Calculated properties

| Compound | Case | Theory | Remark | Result |
|---|---|---|---|---|
| silanol-terminated SiO₂(101) in the α-cristobalite structure, α_OH = 4.9 OH/nm² (single silanols only) | reaction O-SiH(NMe2)2* + H → O-Si(NMe2)2* + H2 (hydrogen abstraction by a radical; following O-H* + SiH(NMe2)3 → O-SiH(NMe2)2* + HNMe2; the grafted Si is bonded to one O of the surface), surface cell area 1.63 nm² | HSE06-D3(BJ)//r2SCAN+rVV10 | not checked against measurements | E_a from the adsorbed state 0.02 eV; transition state energy with respect to the isolated reactants 0.08 eV; ΔE‡_rev (adsorbed products) 0.53 eV; overall barrier height, largest energy difference between any state and a later, higher one, counting desorption 0.08 eV |
| gaseous BMe(NMe3) | name: methyl(trimethylamine)boron | binary-encounter-Bethe (BEB) theory on Hartree-Fock orbitals with an ωB97M-V threshold | not checked against measurements | ⟨σ_ion v⟩ for Maxwellian electrons at kT_e = 2 eV 2.6e-15 m³/s; ⟨σ_ion v⟩ for Maxwellian electrons at kT_e = 3 eV 9.9e-15 m³/s; ⟨σ_ion v⟩ for Maxwellian electrons at kT_e = 5 eV 3.6e-14 m³/s; ⟨σ_ion v⟩ for Maxwellian electrons at kT_e = 10 eV 1.4e-13 m³/s |
| anion dissociation (AlHF₂⁻ → AlHF + F⁻, gas phase) | - | ωB97M-V//ωB97X-D3(BJ) | not checked against measurements | energy change on dissociation at 0 K 3.85 eV |
| c-BAs | tantalum substituting for boron | r²SCAN | - | Bader charge on Ta for defect charge state q = +2 1.47 e; Bader charge on Ta for defect charge state q = +1 1.37 e; Bader charge on Ta for defect charge state q = 0 1.27 e; Bader charge on Ta for defect charge state q = -1 1.19 e; Bader charge on Ta for defect charge state q = -2 1.13 e |
| monolayer of MoS2 | one impact of a neutral 15 eV Ar atom, incident along the normal, aimed at a point 0.1 Å from the highest Mo atom, on a line that passes 1.77 Å from S at the top and 1.80 Å from S at the top, slab at 0 K, depths below the host's highest atom, negative above it | r2SCAN molecular dynamics | one trajectory, not a mean | lattice kinetic energy of the slab at time 1.3 fs 0.00 eV; lattice kinetic energy of the slab at time 8.9 fs 0.00 eV; lattice kinetic energy of the slab at time 16.7 fs 0.02 eV; lattice kinetic energy of the slab at time 25.1 fs 0.32 eV; lattice kinetic energy of the slab at time 31.5 fs 1.37 eV; lattice kinetic energy of the slab at time 43.4 fs 3.88 eV |
| dimerized Si(100) (2×1) with a single F chemisorbed on every dimer atom | one impact of a neutral 50 eV Ar atom, incident along the normal, on a line that passes 1.31 Å from Si 2.5 Å below the top and 0.63 Å from Si 3.9 Å below the top, slab at 0 K, at the moment of the greatest force on the projectile | r2SCAN molecular dynamics | one trajectory, not a mean | F_projectile 51.1 eV/Å; d(projectile–nearest Si) 1.44 Å; projectile depth d below the host's uppermost atom (d < 0 above it) 2.67 Å; projectile kinetic energy 13.98 eV |
| Al(CH₃)₂Cl* → Al(CH₃)Cl* + CH₃* on the Al/Ni-terminated NiAl(110) surface with 12.8 preadsorbed Al atoms/nm² | 0.94 nm² surface supercell | harmonic transition-state theory on RPBE//rev-vdW-DF2 | may be too fast, as any rise to the separated fragments isn't counted | log10 of the rate constant of the forward reaction in s⁻¹ at 200 °C 11.4; log10 of the rate constant of the forward reaction in s⁻¹ at 300 °C 11.6; log10 of the rate constant of the forward reaction in s⁻¹ at 400 °C 11.7; log10 of the probability of reaction per surface impingement from the gas at 300 °C -2.1 |
| gas-phase reaction [Mg(acac)2]2 → 2 Mg(acac)2 | acac: acetylacetonato | a collision-limit estimate on ωB97M-V//PBE0-D3(BJ) | not checked against measurements | log10 of the upper-bound first-order rate constant (s⁻¹) in the high-pressure limit at 200 °C 5.5; log10 of the upper-bound first-order rate constant (s⁻¹) in the high-pressure limit at 300 °C 8.0; log10 of the upper-bound first-order rate constant (s⁻¹) in the high-pressure limit at 400 °C 9.7 |
| cleavage of the Si–N bond by aqueous F⁻ in the Si(NH₂)₃-N(CH₃)SiH₃ cluster model of SiCN | associative attack at 1 molar etchant, with 3 more water molecules included explicitly | ωB97M-V/SMD//B3LYP-D4 | this method missed its lab check | electronic energy of the entrance-channel complex relative to the separated-reactant asymptote -42.3 kJ mol⁻¹; ΔE_elec of TS1 (Si-F formation) vs. separated reactants -8.5 kJ mol⁻¹; electronic energy of the first intermediate (adduct) relative to the separated reactants -33.4 kJ mol⁻¹; ΔE_elec of the H-transfer transition state TS2 vs. separated reactants -1.0 kJ mol⁻¹; ΔE_el(separated reactants → adduct IM2) -12.2 kJ mol⁻¹; electronic energy of TS3 (Si-N bond cleavage) relative to the separated reactants 1.5 kJ mol⁻¹ |
| In-Zn-O in the amorphous phase (In:Zn at. ratio 1:5) | Zn atom (bonded to 4 O; 3.44 Å from the defect) at an O vacancy holding one H (charge -1; as H on metal; the missing O was bonded to 4 Zn; nearest metals Zn at 1.8 Å, Zn at 1.9 Å, Zn at 2.2 Å, Zn at 2.8 Å and Zn at 3.4 Å) | r²SCAN | such values missed their lab check; a learned potential made the glass; it may ionize in a larger cell; metals trap two of the electrons, and in HSE06 such forms are almost never as stable as charge +1 | nuclear quadrupole coupling constant C_Q of ⁶⁷Zn 22.4 MHz; η_Q 0.60 |
| amorphous Al₂O₃ surface at a coverage of 7.2 OH per nm² | surface O atom (bonded to 3 Al; accepting an H bond from O; 2.9 Å below the adsorbate-free surface's top heavy atom) beside intact adsorbed AlHMe2, surface concentration Γ = 0.90 nm⁻² | HSE06 ΔSCF on r2SCAN+rVV10 geometries | its lab check passed, but had no case like this; one small patch, and a learned potential made the glass; the surface is metastable, as it has a lower form; a bond of the surface opens | O 1s core-electron binding energy (CEBE) from the adsorbate-free substrate's vacuum level on a scale anchored to one measured line 535.85 eV; binding energy offset of the oxygen 1s photoemission peak from the substrate's own peak -0.14 eV |
| the gas-phase dissociation 1-C6H12⁺ → CH2CHCH2CH2CH2 + CH3⁺ | parent molecule: 1-hexene | ωB97M-V//ωB97X-D3(BJ) | not checked against measurements | energy change on dissociation at 0 K 4.37 eV |
| ligand-exchange channel of the gas-phase GaF₃ + SiH₃N(CH₃)₂ reaction leading to Ga(N(CH₃)₂)F₂ + SiH₃F | - | ωB97X-D3(BJ) | - | r_Ga–N (new bond in product 1) 1.79 Å; Mayer bond order of the new Ga-N bond in the first product 1.23; Hirshfeld charge of Ga in the first product 0.70 e; Si-F bond length in the second product (bond formed by the reaction) 1.61 Å; Mayer bond index for the Si-F bond formed in the second product 1.06; q(Si) (Hirshfeld, second product) 0.43 e |
| hydroxylated wurtzite ZnO(0001) (5.6 bridging OH/nm²) | reacted AlMe2Cl (split into C2H6Al (on O) and Cl (on Zn)), surface concentration Γ = 0.92 nm⁻² | r2SCAN on r2SCAN+rVV10 geometries | the slab has an unscreened polarization field; other products may be lower | ΔE_vac relative to the adsorbate-free surface 1.82 eV |
| isolated Ru atom on substrate-free 1H-WS₂ single layer with a same-side S vacancy pair on nearest-neighbour sites of the upper face | adsorption from the upper side, relaxed | r2SCAN+rVV10 | this method missed its lab check | h above the central plane of the sheet 1.92 Å |
| (0001)-oriented wurtzite AlN between short-circuited cobalt-terminated CoAl(001) electrodes | 8 cation planes thick, CsCl-type CoAl strained to fit the film, abrupt single-domain model, at the interface that the polarization points toward | r2SCAN+rVV10 | not checked against measurements | areal density of N(film)–Co(electrode) contacts 5.1 per nm²; closest N(film)···Co(electrode) contact 2.32 Å; mean contact distance d(N_film–Co_electrode) 2.32 Å; areal density of Al(film)–Co(electrode) contacts 34.3 per nm²; closest Al(film)···Co(electrode) contact 2.35 Å; mean contact distance d(Al_film–Co_electrode) 2.51 Å |